First-principles data

Within r2SCAN, the (110) surface of ordered RbCl₀.₈I₀.₂ (space group I4/mmm) (10.1 Å thick layer) is found to have an electron affinity χ of 1.00 eV.
The (11-20) surface of NdAlH₆ (space group R-3m) (6.3 Å thick layer) was studied in r2SCAN, where its electron affinity χ equals 4.31 eV.
The (001) surface of NaAsS2 (space group C2/c) (11.0 Å film) was studied in HSE06, where its electron affinity χ equals 3.65 eV.
Within HSE06, the (101) surface of Rb₂TeO₂F₄ (space group I4/m) (15.3 Å thick layer) is found to have an electron affinity χ of 2.14 eV.
A two-dimensional structure of ZrS₂I₂ (space group P-1) (layer count 3) was studied in MS0, where its electron affinity χ equals 4.52 eV.
The (100) surface of SrSnS2F (space group P4/nmm) (7.8 Å film) was studied in r2SCAN+SOC, where its electron affinity χ equals 4.17 eV.
Within r2SCAN, the (010) surface of ordered Ba₀.₂Sr₀.₈O (space group C2/m) (5.5 Å thick layer) is found to have an electron affinity χ of 1.34 eV.
The (11-20) surface of ordered Cd₀.₆Hg₀.₄S₀.₄Te₀.₆ (space group R3m) (6.6 Å thick layer) was studied in r2SCAN, where its electron affinity χ equals 4.10 eV.
Within PBEsol, the (11-20) surface of SrHgO₂ (space group R-3m) (11.5 Å thick layer) is found to have an electron affinity χ of 2.26 eV.
Within PBEsol, the (100) surface of MgZn₂Te₃ (space group I-4m2) (8.7 Å thick layer) is found to have an electron affinity χ of 3.45 eV.
The (110) surface of ZnTiO3 (space group Cmc21) (11.8 Å film) was studied in r2SCAN+rVV10, where its electron affinity χ equals 4.32 eV.
Within PBEsol, the (100) surface of TlHBr₂ (space group I4/mcm) (11.0 Å thick layer) is found to have an electron affinity χ of 3.64 eV.
A (100) surface slab of Ba₂OHI (approximately 12 Å thick, indexed in the unit cell of the ordered structure) was studied in PBEsol, where its electron affinity χ equals 1.39 eV.
Within SCAN+rVV10, a two-dimensional structure of PtSSe (space group Cm) (1-layer) (remark: doubtful) is found to have an electron affinity χ of 4.76 eV.
Within r2SCAN, the (0001) surface of Sn₂Se₃ (tin sesquiselenide) (space group R-3c) (13.0 Å thick layer) is found to have an electron affinity χ of 4.66 eV.
The (100) surface of FeSbSe (space group P2₁/c) (11.3 Å thick layer) was studied in r2SCAN, where its electron affinity χ equals 4.68 eV.
The (010) surface of fergusonite lutetium niobate (16.2 Å thick layer) was studied in r2SCAN, where its electron affinity χ equals 3.73 eV.
The (010) surface of ordered GaP₀.₂Sb₀.₈ (space group Imm2) (10.6 Å thick layer) was studied in LDA, where its electron affinity χ equals 4.34 eV.
Within PBEsol, a (001) film of CuBiO3 (about 13 Å thick (on the ordered crystal's own axes), with P for the outermost Bi) is found to have an electron affinity χ of 6.53 eV.
Within r2SCAN, the (110) surface of NiBiO4 (space group I41md) (7.1 Å film) is found to have an electron affinity χ of 6.46 eV.
Within HSE06, a (001) surface slab of BaMgS₂ (approximately 9 Å thick, indexed in the unit cell of the ordered structure) is found to have an electron affinity χ of 1.83 eV.
The (110) surface of Pb₅SnS₆ (space group P2/m) (10.8 Å thick layer) was studied in LDA, where its electron affinity χ equals 4.32 eV.
A (110) surface slab of GdCrO₄ (gadolinium chromate(V)) (slab thickness of about 10 Å) was studied in HSE06 (remark: doubtful), where its electron affinity χ equals 6.03 eV.
Within r2SCAN, the (001) surface of Na₄SnSe₄ (space group P-42₁c) (14.5 Å thick layer) is found to have an electron affinity χ of 3.81 eV.
Within HISS, the (010) surface of ordered In₀.₆Al₀.₄P₀.₈As₀.₂ (space group Imm2) (8.1 Å thick layer) is found to have an electron affinity χ of 3.95 eV.
The (100) surface of LaAgOSe (space group P4/nmm) (6.1 Å thick layer) was studied in HISS, where its electron affinity χ equals 2.53 eV.
The (11-20) surface of Mg₂Pb₂SnS₅ (space group R-3m) (5.9 Å thick layer) was studied in TASK, where its electron affinity χ equals 3.26 eV.
A sheet of InAlSe3 was studied in HSE06 (remark: doubtful), where its electron affinity χ equals 4.85 eV.
The (110) surface of SrCaSi (space group F-43m) (12.9 Å thick layer) was studied in PBEsol, where its electron affinity χ equals 2.86 eV.
Within vdW-DF2, a sheet of HfSeTe (space group P-3m1) (1 layer) (remark: doubtful) is found to have an electron affinity χ of 4.88 eV.
Within HISS, the (100) surface of AgSbS₂ (silver antimony sulfide) (space group Pnma) (12.4 Å thick layer) is found to have an electron affinity χ of 4.81 eV.
Within PBEsol, the (100) surface of LiAuS₂ (space group C2/m) (13.4 Å thick layer) is found to have an electron affinity χ of 5.53 eV.